Simulation summary

Within DFT (r2SCAN), Cs₂CoO₃ (space group No. 63) is found to have a D_calc of 4.62 g/cm3, a formation energy with respect to competing phases of 19 meV per atom and a crystal binding energy relative to isolated atoms of 3.89 eV per atom.
Within DFT (r2SCAN), Sr4SiSe2 (space group Pnma) is found to have a D_calc of 3.87 g/cm3, a formation energy with respect to competing phases of 125 meV per atom, a crystal binding energy relative to isolated atoms of 3.85 eV per atom and a density of states at the Fermi energy of 0.04 per eV per atom.
zinc-blende GeC (space group No. 216) was studied in r2SCAN+rVV10, where its D_calc equals 5.93 g/cm3 and its crystal binding energy relative to isolated atoms equals 5.55 eV per atom.
Mo₃N₄ (space group No. 36) was studied in DFT (r2SCAN), where its D_calc equals 7.56 g/cm3, its crystal binding energy relative to isolated atoms equals 5.67 eV per atom and its density of states at the Fermi energy equals 0.04 per eV per atom.
Within DFT (r2SCAN), Ni₂NbSi (space group No. 194) is found to have a D_calc of 7.92 g/cm3, a formation energy with respect to competing phases of 92 meV per atom, a crystal binding energy relative to isolated atoms of 5.64 eV per atom and a density of states at the Fermi energy of 0.56 per eV per atom.
Within r2SCAN+rVV10, GaSnTaO6 (space group P-1) is found to have a D_calc of 7.85 g/cm3 and a crystal binding energy relative to isolated atoms of 6.02 eV per atom.
AgAu(OH)₂ (space group No. 58) was studied in r2SCAN+rVV10, where its D_calc equals 8.55 g/cm3, its formation energy with respect to competing phases equals 102 meV per atom and its crystal binding energy relative to isolated atoms equals 3.42 eV per atom.
Sc₈N₅ (space group No. 166) was studied in DFT (r2SCAN), where its D_calc equals 3.77 g/cm3, its formation energy with respect to competing phases equals 28 meV per atom, its crystal binding energy relative to isolated atoms equals 5.99 eV per atom and its density of states at the Fermi energy equals 0.48 per eV per atom.